{"compound": "AlOF in the amorphous phase", "system": "reaction AlI3* → Al vacancy + AlI3(g) at a top Al atom (originally bonded to 4 F and 2 O), rebuilt surface geometry, in-plane cell area 1.39 nm²", "method": "ωB97M-V//r2SCAN+rVV10", "remark": "not checked against measurements; a state may be metastable; one site of one small amorphous model", "energy to desorb the etch product [eV]": 3.90}
{"compound": "amorphous oxide of In and Ga in the atomic ratio 1:2", "system": "O atom (bonded to 2 In and 1 Ga; 2.92 Å from the defect) at interstitial H (charge +1; as a hydroxyl; nearest metals Ga at 2.3 Å, In at 2.5 Å, Ga at 2.7 Å, Ga at 2.8 Å and In at 3.1 Å)", "method": "r2SCAN", "remark": "not checked against measurements; a learned potential made the glass; without the cell's charged background, about 0.2 eV higher per unit of positive charge; with the core hole its sign may differ", "O 1s binding energy shift in the initial-state approximation, relative to the O mean in the pristine film [eV]": 0.07, "initial-state O 1s core-level shift (CLS) from the same atom's binding energy in the pristine structure [eV]": 0.00}
{"compound": "fluorinated (111) surface of cubic bixbyite In2O3, 3.4 F atoms/nm²", "system": "reaction In(CH3)* + 2 F* → In vacancy + InF2(CH3)(g) at a top In atom (originally bonded to 3 O and 3 F), lateral cell area of 1.78 nm²", "method": "RPBE//r2SCAN+rVV10", "remark": "not checked against measurements; a state may be metastable", "energy to desorb the etch product [eV]": 2.24}
{"compound": "InGaZnO4", "space_group": "P2/m", "system": "N on O's site next to Si on Ga's site, Ga and Zn ordered in rows, charge +1, C1 symmetry, atom: the defect's N, with 1 Si, 1 Ga and 1 Zn as neighbours", "method": "r2SCAN", "highest local vibrational mode (LVM) frequency with only this atom allowed to move [cm^-1]": 709, "middle principal Einstein frequency of the atom with the rest of the lattice held fixed [cm^-1]": 520, "single-atom vibrational frequency in the softest direction with all other atoms frozen [cm^-1]": 399}
{"compound": "zincblende gallium arsenide", "space_group": "F-43m, no. 216", "system": "interstitial molybdenum", "method": "r2SCAN with HSE06 band edges", "remark": "a lower state may be missing", "highest thermodynamically stable charge state [e]": 2, "lowest stable charge state [e]": 0.00}
{"compound": "bare β-Si3N4(0001)", "system": "In atom (bonded to 2 C, and to N of the surface) of intact adsorbed InMe3, coverage 0.67 per nm²", "method": "r2SCAN+rVV10", "remark": "the surface is metastable, as it has a lower form; partly dissociated, with a bond stretched by over 18%; at best metastable, as a reacted form is lower", "minimum In–C bond length [Å]": 2.13, "maximum In–C bond length [Å]": 2.16, "In–N(surf) bond length [Å]": 2.22, "z coordinate relative to the highest non-hydrogen atom of the slab without adsorbate [Å]": 1.9}
{"compound": "molybdenum disilicide", "system": "surface step with line direction [1-11] on the (110) plane, C11b structure, unreconstructed, one layer high, from the vicinal (2 1 -1) surface with terraces 5.9 Å wide, third lowest-energy edge termination in PBEsol at midway chemical potentials, whose least coordinated atom is Mo with 5 neighbours, with 1 fewer Si atom per period than the crystal and its terraces would have, for the Mo atom with 5 neighbours within 3.13 Å", "method": "PBEsol", "displacement u_⊥ from the bulk lattice site (normal to the vicinal plane, positive outwards) [Å]": -0.16, "mean signed deviation of bond lengths from their bulk values [%]": -3.8, "ε_d − E_F (occupied states only) [eV]": -1.91}
{"compound": "4-layer stack of BN in Ab Bc Ca Ab stacking", "system": "sites labeled bottom to top, uppercase for anions and lowercase for cations", "method": "optB86b-vdW", "remark": "not checked against measurements", "V_2 − V_1 (mean electrostatic potential at each layer's atoms, layers numbered from the bottom) [mV]": 163.0, "V_3 − V_2 (mean electrostatic potential at each layer's atoms, layers numbered from the bottom) [mV]": 146.1, "V_4 − V_3 (mean electrostatic potential at each layer's atoms, layers numbered from the bottom) [mV]": 117.9}
{"compound": "amorphous WO3 with 4.1 OH per nm² (a model of tungsten's native oxide) versus methylated amorphous SiO2 (a model of SiOCH), with 2.8 Si-CH3 and 1.4 OH per nm²", "system": "initial uptake of bis(ethylcyclopentadienyl)ruthenium after the inhibitor bis(dimethylamino)dimethylsilane (100 Pa; a layer with a one-molecule gap in each cell wherever it stays, which leaves SiOCH with none), precursor at 10 Pa", "method": "transition-state theory on rev-vdW-DF2//r2SCAN+rVV10 (no better than guessing on published processes)", "remark": "this method missed its lab check on sticking probabilities; first steps on ideal surfaces, not a film's selectivity; one patch of a glass that a learned potential made; the slab may have a lower form; this approach missed its lab check on selectivity; uptake on SiOCH may be too high; uptake on oxidised W is rough", "log10 of the uptake rate on oxidised W over that on SiOCH at 250 °C": 2.3, "log10 of the uptake rate on oxidised W over that on SiOCH at 350 °C": 1.2}
{"compound": "hydroxylated α-cristobalite SiO2(101) (single silanols, 4.9 OH/nm²)", "system": "Si atom (in a molecule with no bond to the surface; bonded to 3 H and N) of intact adsorbed SiH3(NiPr2), adsorbed at an areal density of 0.61/nm²", "method": "PBEsol ΔSCF on r2SCAN+rVV10 geometries", "remark": "not checked against measurements", "Si 2p3/2 core-level shift with respect to gaseous SiH3(NiPr2) (its Si bound to 3 H and N) [eV]": 0.30}
{"compound": "In-Ga-Zn oxide (amorphous, 2:2:1 metal atomic ratio)", "system": "Ga atom (neighbours O at 1.84, 1.85, 1.86 and 1.89 Å; nearest metal Ga at 2.97 Å; 2.32 Å from the defect) at interstitial H (charge +1; as a hydroxyl; nearest metals Ga at 2.3 Å, Zn at 2.6 Å, Ga at 2.9 Å, In at 3.1 Å and Ga at 3.2 Å)", "method": "HSE06 ΔSCF on r2SCAN geometries", "remark": "not checked against measurements; a learned potential made the glass; includes a lasting rearrangement of the glass; without the cell's charged background, about 0.2 eV higher per unit of positive charge", "E_B(Ga 2p) − ⟨E_B(Ga 2p, defect-free film)⟩ [eV]": 0.46}
{"compound": "cubic trimolybdenum silicide", "space_group": "Pm-3n, no. 223", "system": "B substituting for Mo in an off-center position", "method": "r2SCAN + defect scattering theory", "remark": "not checked against measurements; another form has nearly the same energy", "dilute-limit defect resistivity per at.% [μΩ cm per at.%]": 15.4}
{"compound": "aqueous-phase scission of the silicon–germanium bond in Si(GeH3)2(OH)-GeH3 (a molecular model for SiGe) by the HF2⁻ ion", "system": "associative attack at 1 molar etchant, with 3 more water molecules included explicitly", "method": "ωB97M-V/C-PCM//B3LYP-D4", "remark": "this method missed its lab check; the change with temperature is unreliable; ωB97M-V's barriers for Ge and SiGe are far above those from measured etch rates", "log10(k_Eyring/s⁻¹) per bond at 80 °C with 1 mol/L etchant": 2.0}
{"compound": "gas-phase dissociation MgEtCl⁻ → MgCl + C2H5⁻", "method": "ωB97M-V//ωB97X-D3(BJ)", "remark": "not checked against measurements", "dissociation energy (T = 0 K) [eV]": 3.17}
{"compound": "the gas-phase dissociative electron attachment e⁻ + GeMe2I2 → GeMeI2⁻ + CH3", "method": "PBE0-D3(BJ)//ωB97X-D3(BJ)", "remark": "not checked against measurements", "0 K thermochemical threshold energy [eV]": 0.11}
{"compound": "adsorbate-free Al (111) facet", "system": "Cl atom (bonded to Ti; one of 2 alike) of intact adsorbed TiCl4, adsorbed at an areal density of 0.91/nm²", "method": "PBEsol ΔSCF on r2SCAN+rVV10 geometries", "remark": "its lab check passed, but had no case like this", "Cl 2p3/2 core-level binding energy relative to E_F (calibrated against one experimental peak) [eV]": 198.10}
{"compound": "gas-phase dissociative ionization e⁻ + GeMe3(Me-amd) → GeMe3⁺ + Me-amd + 2 e⁻", "system": "Me-amd: N,N'-dimethylacetamidinato", "method": "r2SCAN-D4//ωB97X-D3(BJ)", "remark": "not checked against measurements", "0 K thermochemical threshold energy [eV]": 9.46}
{"compound": "c-Si (Fd-3m) at a substitutional Al doping level of 9.2×10²⁰ cm⁻³ (atomic fraction 1.85%)", "system": "periodic dopants in the neutral charge state, lattice vectors of the r2SCAN-relaxed undoped host, spin-orbit effects omitted", "method": "r2SCAN", "remark": "not checked against measurements", "doping shift ΔE_v of the lowest-energy component of the split VB edge [eV]": -0.583, "share of the valence-band-edge spectral weight in the lowest split level [%]": 10, "energy shift upon doping of the second-lowest component of the split valence band maximum [eV]": 0.166, "share of the valence-band-edge spectral weight in the second-lowest split level [%]": 89}
{"compound": "Si0.5Ge0.5(100)-(2×1):H with one H per dimer atom", "system": "surface Si atom (bonded to Si and 2 Ge, and to C of the adsorbate; level with the adsorbate-free surface's top heavy atom) beside reacted C2H4 (turned into C2H5 (with H from the slab, on Si)), adsorbed at an areal density of 0.82/nm²", "method": "r2SCAN on r2SCAN+rVV10 geometries", "remark": "one random arrangement of the alloy; other products may be lower", "Bader charge on Si in the ground state [e]": 0.95, "Bader atomic charge q(Si) in the core-hole final state, hole charge counted [e]": -0.27}
{"compound": "Li + Co system (two neutral atoms in free space)", "system": "lowest-energy state found, with respect to the isolated atoms", "method": "scalar-relativistic ωB97M-V", "remark": "not checked against measurements", "interaction potential at an internuclear distance of 1.3 Å [eV]": 3.466, "interaction potential at an internuclear distance of 1.4 Å [eV]": 2.206, "interaction potential at an internuclear distance of 1.5 Å [eV]": 1.260, "interaction potential at an internuclear distance of 1.6 Å [eV]": 0.531, "interaction potential at an internuclear distance of 1.8 Å [eV]": -0.446, "interaction potential at an internuclear distance of 2 Å [eV]": -0.966}
{"compound": "fluorinated monoclinic HfO2(-111), with 18.3 F per nm²", "system": "surface Hf atom (bonded to 4 F and 4 O; 2.3 Å below the adsorbate-free surface's top heavy atom) beside intact adsorbed iPrOH, coverage 0.76 per nm²", "method": "PBEsol ΔSCF on r2SCAN+rVV10 geometries", "remark": "its lab check passed, but had no case like this; the surface is metastable, as it has a lower form; its calibration, in a metal, may not carry over; a bond of the surface opens; less sure for a transition metal in a compound", "Hf 4f7/2 BE (vs. E_vac of the adsorbate-free surface, one-point calibration to experiment) [eV]": 24.29}
{"compound": "MgO(111) (hydroxylated, bridging OH: 13.1 nm⁻²)", "system": "S atom (in C2H5S, which has no bond to the surface; bonded to C) of the adsorbed product of the step OH* + EtSH → SEt* + H2O, adsorbed at an areal density of 1.09/nm²", "method": "PBEsol ΔSCF on r2SCAN+rVV10 geometries", "remark": "its lab check passed, but had no case like this; the product may have lower forms", "S 2p3/2 BE (vs. E_vac of the adsorbate-free surface, one-point calibration to experiment) [eV]": 164.21}
{"compound": "the reaction RuH(PF3)* → RuH* + PF3* on Ru(0001)", "method": "r2SCAN+rVV10//rev-vdW-DF2", "remark": "the same calculation in rev-vdW-DF2 missed its lab check; a bond is so stretched that an adsorbate may be little more than its pieces; a ligand is bound by another atom than usual; the barrier may be far too high, as the path may not begin at the reactant's lowest pose; the path may not begin at the reactant's pose; the saddle is mainly another motion than the bond's breaking", "intrinsic activation energy of the surface step, from the adsorbed reactant [eV]": 0.58}
{"compound": "the aqueous conversion of [Zr(NCS)(OH)3(H2O)2] (distorted octahedral, singlet, ligand bound by 1 N) to [Zr(NCS)(OH)3(H2O)3] (capped octahedral, singlet, ligand bound by 1 N)", "system": "balanced by liquid water; ligand, in any protonation state: thiocyanate", "method": "PBE0-D3(BJ)/SMD//B3LYP-D4 with no outer waters", "remark": "not checked against measurements", "standard Gibbs energy difference (products − reactants) at 25 °C [kJ mol⁻¹]": 36.7}
{"compound": "gas-phase reaction AlH2(Me-amd) → AlH(CH3NC(CH2)NCH3) + H2", "system": "Me-amd: N,N'-dimethylacetamidinate", "method": "PBE0-D3(BJ)", "imaginary frequency of the transition state (magnitude) [cm^-1]": 586, "d(C–H) at the transition state for the bond being cleaved [Å]": 1.69, "d(Al–H) at the transition state for the bond being cleaved [Å]": 1.954, "H···H distance in the TS, forming bond [Å]": 0.934}
{"compound": "free-standing ZrO2 slab (parent phase: tetragonal P42/nmc, orientation: (001), cation layers: 6)", "system": "2 O removed from each face of the 26 Å² slab cell with 2 F added for each one, indexed using cell edges of 3.6, 3.6 and 5.2 Å", "method": "PBEsol on r2SCAN+rVV10 geometries", "remark": "not checked against measurements", "bulk energy difference ΔE, parent phase minus monoclinic (P21/c) phase [meV per cation]": 78.7}
{"compound": "the gas-phase dissociation GeHI → GeH + I", "method": "PBE0-D3(BJ)//ωB97X-D3(BJ)", "remark": "not checked against measurements", "bond dissociation energy at 0 K [eV]": 2.88}
{"compound": "gaseous NiHBr", "system": "name: bromohydridonickel", "method": "ωB97M-V//ωB97X-D3(BJ)", "remark": "not checked against measurements", "IE_v [eV]": 10.30, "adiabatic ionization potential with rearrangement of the cation [eV]": 8.16, "EA_vert [eV]": 2.38, "AEA [eV]": 2.61, "E(neutral) − E(anion) at the anion's equilibrium geometry [eV]": 2.71}
{"compound": "gaseous RuHF", "system": "name: fluorohydridoruthenium", "method": "B2GP-PLYP-D3(BJ)//ωB97X-D3(BJ)", "remark": "not checked against measurements", "E(neutral) − E(anion) at the anion's equilibrium geometry [eV]": 2.01}
{"compound": "c-silicon", "system": "interstitial cadmium, charge +1, spin 1/2, about Td symmetry, nucleus: Si with 4 Si at 2.35 to 2.36 Å, 4.72 Å from the atom with the most spin, mean of 4 alike", "method": "PBEsol on HSE06 geometries", "remark": "this charge is never the stable one; probably depends on the cell's size", "N↑ − N↓ in the atom's Voronoi cell [electrons]": 0.004}
{"compound": "a-HfO2/a-SiO2 between TiN(001) electrodes with 1.7 extra O atoms per nm²", "system": "Si atom (bonded to 3 O at 1.60 to 1.61 Å and 1 F at 1.63 Å; bonded to the added F; 3.6 Å into the amorphous SiO2 from the electrode's outer plane) at F on O's site (2.1 Å into the amorphous SiO2 from the electrode's outer plane) in a stack", "method": "r2SCAN ΔSCF", "remark": "atoms' shifts narrowly missed their lab check; one small model of the interface; the shift's zero is unsure by a few tenths of an eV; the frozen core made Si's shifts 12% too large in test molecules", "Si 2p core-level shift (CLS) referenced to the average binding energy 3 to 5.5 Å from the metal in amorphous SiO2 with the defect absent [eV]": 0.88}
{"compound": "antipolar o-ZrO2 (Pbca) with Ce substituted at 6.25% of the cation sites", "system": "+3% biaxial strain relative to the polar phase's (111) plane, lowest-energy orientation for this phase, one Zr30Ce2O64 SQS cell", "method": "r2SCAN", "remark": "not checked against measurements", "smallest pseudocubic lattice constant [Å]": 5.153, "intermediate pseudocubic lattice constant [Å]": 5.177, "max(a_pc, b_pc, c_pc) [Å]": 5.351}